DFT-PBE gives ScGaO$_3$ [R3c, No. 161] a formation energy per atom of -2.63 eV atom⁻¹.